Formula	Space group	System	Method	Remark	Result
RbBiSe2	R-3m, No. 166	constrained to the RbBiS2 lattice	B3LYP	-	calculated energy gap 2.29 eV
Sr2PdAl2Ga	P-6m2	-	r2SCAN	-	unit-cell parameter a 4.333 Å; c lattice constant 9.649 Å; calculated density 4.290 g/cc; ⟨dNN⟩ 2.818 Å
Cr4Zn	I4/m, No. 87	-	MACE-MPA-0 (machine-learned potential)	-	elastic stiffness c44 77.91 GPa; ν (Hill average) 0.250; aggregate compressional wave velocity VP 5.766 km/s; aggregate shear-wave velocity VS 3.330 km/s; Debye temperature derived from elastic moduli 476.8 K
BeMgZn2S4	P-42m, No. 111	-	r2SCAN	-	E_f -1.19 eV per atom
Ca2RhCuN	P4/mmm, No. 123	-	r2SCAN	-	electronic density of states near the Fermi level (within about 0.2 eV) 0.396 states/eV per atom; intraband plasma frequency ωp (isotropic average) 4.642 eV; intraband plasma frequency ωp (E ∥ ab) 2.664 eV; Drude plasma frequency for light polarized along c 7.104 eV; direction-averaged ρλ 15.04 10⁻¹⁶ Ω m²; ρ0λ within the basal plane 40.52 10⁻¹⁶ Ω m²
Ti2WIn	P4/mmm, No. 123	-	HISS	-	calculated energy gap 0.00 eV
In2AlNAs2	P3m1	-	PBEsol	-	electronic density of states near the Fermi level (within about 0.2 eV) 0.121 states/eV per atom; arithmetic mean of the Voigt and Reuss shear moduli 30.21 GPa; VRH Young's modulus 79.82 GPa; elastic stiffness c11 116.5 GPa; elastic stiffness c12 52.31 GPa; elastic stiffness c13 47.18 GPa
Ti3C2	P-3m1	on the lattice of Zr3C2	HSE06	doubtful: a control may not isolate what it is meant to, or may not be quite as described	electronic density of states near the Fermi level (within about 0.2 eV) 0.421 states/eV per atom